Crystal; Space group; Method; Energy difference ΔE with respect to the C2/m phase [meV/atom]
alpha-Ga2O3; R-3c; PET-OMAD-S (machine-learned potential); 8.44